DFT results

When an Sn atom inserted into amorphous Ta40W35Si25 (relaxed from the largest voids, mean over sites) is calculated with r2SCAN meta-GGA (remark: this method missed its lab check; a learned potential made the glass; single hops understate the barrier to diffusion), the migration barrier of the lowest-energy single hop, relative to its starting site is 1.88 eV.
We ran HISS on H interstitial near the interface of SiO2 and Si0.75Ge0.25(110) strained to Si (4.3 Å into the amorphous SiO2 from interface 1, bonded to 1 Si at charge +1, bonded to 1 Si at charge -1) (remark: one site in one model; its rebonding leaves an atom further out short of a bond; the same calculation in HSE06 missed its lab check) and found that its effective correlation energy U for defect charge q = 0 is -2.06 eV.
When interstitial O in monoclinic ZrO2 (P21/c) (net spin 0 μB at charge 0 and 1 μB at charge -1) is calculated with HISS (remark: a lower electronic state was found; one charge is never the lowest (negative U); such values missed their lab check), the E_opt (vertical), electron photoionization to the conduction band from charge -1 is 6.04 eV.
We ran RPBE on S grain-boundary diffusion in the (11-24)[1-100] symmetric tilt GB of HCP Ru (remark: the same calculation in r2SCAN missed its lab check; may depend on the cell's width) and found that its activation energy in the easiest direction minus the bulk value is -0.93 eV and its activation energy in the easiest direction minus the bulk value, plus the segregation energy is -3.14 eV.